DFT results

Calculations on ThPt3Al2 (space group No. 191) with r²SCAN yield a volume of 17.9 Å³/atom.